Calculated properties

Within r2SCAN, an O atom (bonded to 2 In, 1 Ga and 1 Zn at 1.85 to 2.36 Å) in amorphous 2:3:1 indium-gallium-zinc oxide (no defects, quench #3) (remark: such values missed their lab check; a learned potential made the glass) is found to have a ¹⁷O quadrupolar coupling constant C_Q of 4.04 MHz and an electric field gradient asymmetry parameter of 0.78.
An O atom (bonded to 2 In and 1 Ga; 3.90 Å from the defect) at an O vacancy holding one H (charge +1; as H on metal; the missing O was bonded to 2 In and 1 Ga; nearest metals Ga at 2.0 Å, In at 2.1 Å, In at 2.2 Å, In at 3.4 Å and In at 3.6 Å) in amorphous oxide of In and Ga in the atomic ratio 2:1 was studied in HSE06 on r2SCAN geometries (remark: such values missed their lab check; a learned potential made the glass; includes a lasting rearrangement of the glass), where its ¹⁷O quadrupolar coupling constant C_Q equals 3.87 MHz.
Within LAK on r2SCAN geometries, an O atom (bonded to 2 Ga and 1 Zn; 3.07 Å from the defect) at interstitial H (charge +1; as a hydroxyl; nearest metals Ga at 2.3 Å, Ga at 2.4 Å, Ga at 2.6 Å, Zn at 2.6 Å and Zn at 3.0 Å) in amorphous Ga-Zn oxide (Ga:Zn = 2:1) (remark: such values missed their lab check; a learned potential made the glass) is found to have a ¹⁷O quadrupolar coupling constant C_Q of 4.98 MHz.
Within HSE06 on r2SCAN geometries, an O atom (bonded to 3 Ga; 3.87 Å from the defect) at interstitial H (charge -1; as H on metal; nearest metals Ga at 1.6 Å, Ga at 2.3 Å, Ga at 2.4 Å, Ga at 2.9 Å and In at 3.2 Å) in amorphous oxide of In and Ga in the atomic ratio 1:5 (remark: such values missed their lab check; a learned potential made the glass; usually not the lowest form at this charge) is found to have a ¹⁷O quadrupolar coupling constant C_Q of 6.78 MHz.
Within LAK on r2SCAN geometries, an O atom (neighbours In at 2.13 Å (which has 6 O), In at 2.17 Å (6 O), In at 2.21 Å (5 O), In at 2.31 Å (6 O); 2.37 Å from the defect) at an O vacancy holding one H (charge +1; as H on metal; the missing O was bonded to 4 In; nearest metals In at 2.0 Å, In at 2.4 Å, In at 2.5 Å, In at 2.6 Å and In at 3.4 Å) in amorphous In2O3 (remark: such values missed their lab check; a learned potential made the glass) is found to have a ¹⁷O quadrupolar coupling constant C_Q of 0.98 MHz and an electric field gradient asymmetry parameter of 0.28.
Within HSE06 on r2SCAN geometries, an O atom (bonded to 4 In and 1 Zn at 2.08 to 2.43 Å) in amorphous oxide of In and Zn in the atomic ratio 2:1 (no defects, quench #4) (remark: such values missed their lab check; a learned potential made the glass; the sign means little, as η is near 1) is found to have a ¹⁷O quadrupolar coupling constant C_Q of 1.97 MHz.
Within r2SCAN, an O atom (bonded to 2 In and 1 Ga; 3.73 Å from the defect) at an O vacancy with one H 3.2 Å away (charge -1; as H on metal; the missing O was bonded to 3 In and 1 Ga; the metals nearest to the vacant site are Ga at 1.7 Å, In at 1.8 Å, In at 2.5 Å, Ga at 3.6 Å and Ga at 3.7 Å) in amorphous oxide of In and Ga in the atomic ratio 1:1 (remark: such values missed their lab check; a learned potential made the glass; metals trap two of the electrons, and in HSE06 such forms are almost never as stable as charge +1) is found to have a ¹⁷O quadrupolar coupling constant C_Q of 3.78 MHz and an electric field gradient asymmetry parameter of 0.34.
An O atom (bonded to 3 In and 1 Zn at 1.94 to 2.33 Å) in amorphous 3:1:1 indium-gallium-zinc oxide (no defects, quench #8) was studied in r2SCAN (remark: such values missed their lab check; a learned potential made the glass), where its ¹⁷O quadrupolar coupling constant C_Q equals 3.67 MHz and its electric field gradient asymmetry parameter equals 0.13.
Within HSE06 on r2SCAN geometries, an O atom (bonded to 2 Ga and 1 Zn; 2.76 Å from the defect) at interstitial H (charge -1; as H on metal; nearest metals Zn at 1.6 Å, Ga at 1.8 Å, Ga at 2.7 Å, Ga at 2.8 Å and Ga at 2.8 Å) in amorphous oxide of Ga and Zn in the atomic ratio 5:1 (remark: such values missed their lab check; a learned potential made the glass; usually not the lowest form at this charge) is found to have a ¹⁷O quadrupolar coupling constant C_Q of 4.34 MHz.
Within LAK on r2SCAN geometries, an O atom (bonded to 2 In and 2 Zn; 3.79 Å from the defect) at an O vacancy holding one H (charge +1; as H on metal; the missing O was bonded to 3 In and 1 Zn; nearest metals In at 2.0 Å, Zn at 2.3 Å, In at 2.4 Å, In at 2.5 Å and Zn at 2.8 Å) in amorphous In-Ga-Zn oxide (In:Ga:Zn = 2:1:3) (remark: such values missed their lab check; a learned potential made the glass) is found to have a ¹⁷O quadrupolar coupling constant C_Q of 3.04 MHz.
An O atom (bonded to 1 In and 2 Ga; 3.99 Å from the defect) (the higher in coupling of 2 such) at an O vacancy holding two H (charge 0; as two H on metals; the missing O was bonded to 3 Ga; nearest metals Ga at 1.9 Å, Ga at 2.3 Å, Ga at 2.4 Å, Ga at 2.9 Å and Ga at 3.0 Å) in amorphous In-Ga oxide (In:Ga = 1:2) was studied in HSE06 on r2SCAN geometries (remark: such values missed their lab check; a learned potential made the glass), where its ¹⁷O quadrupolar coupling constant C_Q equals 6.04 MHz.
Within HSE06 on r2SCAN geometries, an O atom (bonded to 2 Ga and 2 Zn; 2.98 Å from the defect) at an O vacancy (charge +2; the missing O was bonded to 2 Ga and 1 Zn; nearest metals Zn at 2.0 Å, Ga at 2.4 Å, Ga at 3.0 Å, Zn at 3.5 Å and In at 3.6 Å) in amorphous 1:4:1 indium-gallium-zinc oxide (remark: such values missed their lab check; a learned potential made the glass) is found to have a ¹⁷O quadrupolar coupling constant C_Q of 3.30 MHz.
An O atom (bonded to 3 Ga and 1 Zn; to 3 Ga without the defect; 2.90 Å from the defect) at an O vacancy holding one H (charge +1; as H on metal; the missing O was bonded to 1 Ga and 2 Zn; nearest metals Ga at 1.7 Å, Zn at 2.0 Å, Zn at 2.1 Å, Ga at 3.0 Å and Zn at 3.4 Å) in amorphous Ga-Zn oxide (Ga:Zn = 1:2) was studied in LAK on r2SCAN geometries (remark: such values missed their lab check; a learned potential made the glass), where its ¹⁷O quadrupolar coupling constant C_Q equals 2.35 MHz.
Within r2SCAN, an O atom (bonded to 1 In, 1 Ga and 1 Zn at 1.82 to 2.12 Å) (the lower in coupling of 2 such) in amorphous In-Ga-Zn oxide (In:Ga:Zn = 1:3:6) (defect-free, quenched sample 8) (remark: such values missed their lab check; a learned potential made the glass) is found to have a ¹⁷O quadrupolar coupling constant C_Q of -4.40 MHz and an electric field gradient asymmetry parameter of 0.44.
Within HSE06 on r2SCAN geometries, an O atom (bonded to 2 In and 1 Ga; to 2 In, 1 Ga and 1 Zn without the defect; 2.77 Å from the defect) at an O vacancy holding one H (charge -1; as H on metal; the missing O was bonded to 2 In, 1 Ga and 1 Zn; nearest metals In at 1.7 Å, Ga at 2.0 Å, In at 2.4 Å, Zn at 2.7 Å and Zn at 3.4 Å) in underdense amorphous InGaZnO4 of density 4.75 g/cm³ (remark: such values missed their lab check; a learned potential made the glass; it may ionize in a larger cell; metals trap two of the electrons, and in HSE06 such forms are almost never as stable as charge +1) is found to have a ¹⁷O quadrupolar coupling constant C_Q of 3.61 MHz.
Within r2SCAN, an O atom (bonded to 2 Ga; to 3 Ga without the defect; 3.11 Å from the defect) at an O vacancy (charge +2; the missing O was bonded to 2 Ga; nearest metals Ga at 2.5 Å, Ga at 2.9 Å, Ga at 3.2 Å, Ga at 3.4 Å and Ga at 3.6 Å) in Ga2O3 with an amorphous structure (remark: such values missed their lab check; a learned potential made the glass; includes a lasting rearrangement of the glass) is found to have a ¹⁷O quadrupolar coupling constant C_Q of -5.09 MHz and an electric field gradient asymmetry parameter of 0.69.
An O atom (bonded to 4 Zn; 3.61 Å from the defect) at interstitial H (charge -1; as a hydroxyl; nearest metals Zn at 2.4 Å, Zn at 2.6 Å, Zn at 2.7 Å, Zn at 2.7 Å and Zn at 2.7 Å) in amorphous Ga-Zn oxide (Ga:Zn = 1:5) was studied in r2SCAN (remark: such values missed their lab check; a learned potential made the glass; metals trap two of the electrons, and in HSE06 such forms are almost never as stable as charge +1; includes a lasting rearrangement of the glass), where its ¹⁷O quadrupolar coupling constant C_Q equals 1.95 MHz and its electric field gradient asymmetry parameter equals 0.80.
An O atom (bonded to 3 Zn at 1.88 to 1.94 Å) in amorphous oxide of Ga and Zn in the atomic ratio 1:1 (no defects, quench #8) was studied in r2SCAN (remark: such values missed their lab check; a learned potential made the glass), where its ¹⁷O quadrupolar coupling constant C_Q equals 5.70 MHz and its electric field gradient asymmetry parameter equals 0.31.
An O atom (bonded to 1 In and 3 Zn; 3.32 Å from the defect) at an O vacancy (charge +2; the missing O was bonded to 4 Zn; nearest metals Zn at 1.8 Å, Zn at 1.9 Å, Zn at 2.0 Å, Zn at 2.1 Å and Zn at 3.0 Å) in amorphous oxide of In and Zn in the atomic ratio 1:3 was studied in LAK on r2SCAN geometries (remark: such values missed their lab check; a learned potential made the glass), where its ¹⁷O quadrupolar coupling constant C_Q equals -3.28 MHz.
Within LAK on r2SCAN geometries, an O atom (bonded to 3 In and 2 Zn; 3.19 Å from the defect) at an O vacancy (charge +2; the missing O was bonded to 2 In and 1 Zn; nearest metals In at 2.1 Å, Zn at 2.2 Å, In at 2.3 Å, Zn at 2.6 Å and Zn at 3.2 Å) in amorphous oxide of In and Zn in the atomic ratio 1:2 (remark: such values missed their lab check; a learned potential made the glass) is found to have a ¹⁷O quadrupolar coupling constant C_Q of -3.24 MHz.
Within r2SCAN, an O atom (bonded to 2 In and 1 Ga at 1.84 to 2.16 Å) in amorphous 3:2:1 indium-gallium-zinc oxide (no defects, quench #4) (remark: such values missed their lab check; a learned potential made the glass) is found to have a ¹⁷O quadrupolar coupling constant C_Q of 3.65 MHz and an electric field gradient asymmetry parameter of 0.83.
Within HSE06 on r2SCAN geometries, an O atom (bonded to 3 In and 1 Ga; 3.70 Å from the defect) at interstitial H (charge +1; as a hydroxyl; nearest metals In at 2.4 Å, In at 2.6 Å, In at 2.7 Å, Ga at 2.8 Å and Ga at 2.8 Å) in amorphous In-Ga-Zn oxide (In:Ga:Zn = 4:1:1) (remark: such values missed their lab check; a learned potential made the glass; includes a lasting rearrangement of the glass) is found to have a ¹⁷O quadrupolar coupling constant C_Q of 3.05 MHz.